1. L10 FeNi: r²SCAN formation energy -0.1 eV/atom
2. U2Ni2Sn [P4/mbm]: r²SCAN states at the Fermi level 0.80 per eV per atom
3. La6RuZn5 [Immm, no. 71]: r²SCAN states at the Fermi level 0.75 per eV per atom
4. LaAu5Al2 [Immm, no. 71]: r²SCAN nearest neighbours (Au–Al) 2.48 Å, nearest neighbours (La–Au) 3.34 Å
5. Y2Pt3AgGa4 [P-4m2, no. 115]: r²SCAN states at the Fermi level per eV per atom of its element (Y 4d) 0.81, states at the Fermi level per eV per atom of its element (Pt 5d) 0.28, states at the Fermi level per eV per atom of its element (Ag 4d) 0.096, states at the Fermi level per eV per atom of its element (Ga 4s) 0.035, states at the Fermi level per eV per atom of its element (Ga 4p) 0.45
6. AgBiZrS4 [Imma, no. 74]: r²SCAN field gradient Vzz (Ag) 1.46 ×10²¹ V/m², field gradient's asymmetry (Ag) 0.90, field gradient Vzz (Bi) 8.22 ×10²¹ V/m², field gradient's asymmetry (Bi) 0.91, quadrupole coupling size (Bi) 83.9 MHz, highest NQR line (Bi) 13.0 MHz
7. TiRhPdGa [I-4m2, no. 119]: r²SCAN colour CIELAB (L*) 77, colour CIELAB (a*) 1, colour CIELAB (b*) -1, colour CIELAB (C*) 1
8. NiIrZnGa [F-43m, no. 216]: r²SCAN density 12.5 g/cm³